DFT results

| compound | symmetry | case | functional | remark | highest phonon wavenumber at q = 0 (without LO–TO splitting) [cm-1] |
|---|---|---|---|---|---|
| cubic Y$_2$ZnIn | Fm$\bar{3}$m, #225 | biaxially strained by +1.5% in the (110) plane, cell otherwise fixed | HSE | without LO-TO splitting | 148 |